First-principles data

With PET-MAD-S 1.6 (machine-learned potential), we obtain for Ga$_{2}$B$_{3}$N$_{5}$ [Cm] (+1.5% equibiaxial strain in (010), other strain components zero) an energy relative to the unstrained cell of 8.100 meV/atom and a mean in-plane stress, positive in tension of 10.82 GPa.
Calculations on scheelite-type calcium molybdate [I4$_{1}$/a] ([110], [001] shear strain component = +2.25%) with DFT-PBEsol yield an energy relative to the unstrained cell of 0.667 meV/atom and a shear stress of 0.742 GPa.
Calculations on ordered WFe$_{3}$Si$_{0.5}$Ge$_{1.5}$ [I4mm] ((001)-plane biaxial strain: +1.2%) with PET-OMAD-S (machine-learned potential) yield an energy relative to the unstrained cell of 3.597 meV/atom and a mean in-plane stress, positive in tension of 4.033 GPa.
With MACE-MPA-0 (machine-learned potential), we obtain for Ba$_{2}$GaNbO$_{6}$ [P4/mmm] (-1.6% strain applied along the [100] axis) an energy relative to the unstrained cell of 2.405 meV/atom and a uniaxial stress, positive in tension of -3.538 GPa.
Calculations on Mg$_{3}$Cd$_{2}$ZnTe$_{6}$ [P$\bar{4}$m2] (+1% strain applied along the [001] axis) with DFT-PBEsol yield an energy relative to the unstrained cell of 0.239 meV/atom and a uniaxial stress, positive in tension of 0.255 GPa.
With DFT-r2SCAN, we obtain for ordered In$_{0.8}$Al$_{0.2}$P$_{0.8}$Sb$_{0.2}$ [R3m] (-1% strain applied along the [0001] axis) an energy relative to the unstrained cell of 0.938 meV/atom and a uniaxial stress, positive in tension of -1.111 GPa.
With DFT-r2SCAN, we obtain for C40 vanadium disilicide (+1% equibiaxial strain in (11$\bar{2}$0), other strain components zero) (remark: doubtful) an energy relative to the unstrained cell of 3.875 meV/atom.
Calculations on ordered Sr$_{0.5}$Ca$_{0.5}$MgZnGe$_{2}$ [C222] (+1% strain applied along the [001] axis) with DFT-PBEsol yield an energy relative to the unstrained cell of 0.275 meV/atom and a uniaxial stress, positive in tension of 0.603 GPa.